Calculated properties

| formula | space group | method | volume [Å³/atom] |
|---|---|---|---|
| CdSn2IBr5 | Cm | rVV10 | 34.0 |